Computed values

Q: What does r2SCAN+rVV10 give for Li adatom on freestanding pristine 1H-WSe2 monolayer, biaxially stretched by 6% (where it lands)?
A: The q_Bader(Li) is 0.90 e, the shortest Li–Se distance d_min is 2.52 Å and the shortest Li–W distance d_min is 3.02 Å.

Q: What does r2SCAN molecular dynamics give for one impact of a neutral 25 eV Br atom on fluorinated monoclinic HfO2(-111) with 18.3 × 10¹⁴ F atoms/cm² (incident along the normal, on a line that passes 1.14 Å from F 1.0 Å above the top and 1.30 Å from Hf 0.5 Å below the top, slab at 0 K, depths below the host's highest atom, negative above it) (remark: one trajectory, not a mean)?
A: The nearest-neighbor distance dNN of the projectile at 52.5 fs is 1.96 Å, the nearest-neighbor distance dNN of the projectile at 60.7 fs is 2.09 Å, the nearest-neighbor distance dNN of the projectile at 120.3 fs is 2.57 Å, the nearest-neighbor distance dNN of the projectile at 182.3 fs is 2.77 Å, the nearest-neighbor distance dNN of the projectile at 215.3 fs is 3.06 Å and the nearest-neighbor distance dNN of the projectile at 281.3 fs is 3.19 Å.